DFT results

When Sn2P2O7 (phase not stated) is measured, the density is 4.009 g/cm³ (amorphous powder).
Task: estimate the DFT (r2SCAN) result for α-Sn₂P₂O₇.
Answer: shear modulus 24.2 GPa, tensile modulus 55.3 GPa, Poisson's ratio ν 0.14, volumetric mass density 4.02 g/cm^3, hydrostatic bulk modulus 22.0 GPa and elastic anisotropy (universal index) 2.0

Task: estimate the r2SCAN+U+rVV10 shifted to the HSE06 gap result for orthorhombic NH₄MnPO₄·H₂O (space group Pmn2₁).
Answer: refractive index along the a axis at 589 nm 1.62, n_b(589 nm) 1.60 and n_c(589 nm) 1.63

Task: estimate the DFT (r2SCAN) result for tetragonal Y₇Ni₂Zn (space group P4/mbm).
Answer: net magnetization 0.033 T and electron spin polarisation at ε_F 10 %

Task: estimate the r2SCAN+rVV10 result for BaHBr (space group P4/nmm).
Answer: m_e* 0.52 m_0

Task: estimate the DFT (r2SCAN) result for MoCrRh4 (space group Amm2).
Answer: d(log moment)/d(log volume) 1.95 and hydrostatic bulk modulus 247 GPa

Task: estimate the DFT (r2SCAN) result for monoclinic TiMnSi₄ (space group P2).
Answer: titanium 3d density of states at the Fermi energy per eV per titanium atom 0.76, manganese 3d density of states at the Fermi energy per eV per manganese atom 0.69 and silicon 3p density of states at the Fermi energy per eV per silicon atom 0.12

Task: estimate the DFT (r2SCAN) result for Sc2Mg3AgAu2 (space group P-4m2).
Answer: shear modulus 37.2 GPa, tensile modulus 97.0 GPa, Poisson's ratio ν 0.30, volumetric mass density 7.31 g/cm^3, hydrostatic bulk modulus 82.3 GPa and elastic anisotropy (universal index) 1.7

Task: estimate the DFT (r2SCAN) result for tetragonal Na₅YW₄O₁₆ (space group I4₁/a).
Answer: 4d orbital population per Y atom (occupied states) 1.1, normalized first moment of the occupied Y 4d projected density of states about the VBM -2.86 eV, 5d orbital population per W atom (occupied states) 3.2, normalized first moment of the occupied W 5d projected density of states about the VBM -3.48 eV, 2p orbital population per O atom (occupied states) 4.9 and normalized first moment of the occupied O 2p projected density of states about the VBM -1.88 eV

Q: What does r2SCAN+U give for tetragonal BaAcMnO₄ (space group I4mm)?
A: The density of states at the Fermi energy including spin-orbit interaction is 0.13 per eV per atom.

Task: estimate the r2SCAN+rVV10 result for monoclinic Ba₆TeSe₅ (space group C2/m).
Answer: 4p orbital population per Se atom (occupied states) 5.5 and normalized first moment of the occupied Se 4p projected density of states about the VBM -0.95 eV

Task: estimate the DFT (r2SCAN) result for Mn3VS6 (space group R3) (remark: metallic, and in good metals electrons carry most of the heat).
Answer: bulk/shear modulus ratio 2.40, longitudinal speed of sound 6.07 km/s, v_t 3.14 km/s, average acoustic velocity 3.52 km/s, Debye temperature (Θ_D) 401 K and minimum lattice thermal conductivity κ_min 1.0 W/m-K

Task: estimate the r2SCAN shifted to the HSE06 gap+SOC result for rhombohedral RbK₂BiCl₆ (space group R3).
Answer: static index of refraction (electronic only) 1.73, electronic dielectric constant 2.99, refractive index at 589 nm 1.78, optical birefringence (λ → ∞) 0.010, optical anisotropy Δn (589 nm) 0.012 and Abbe number 17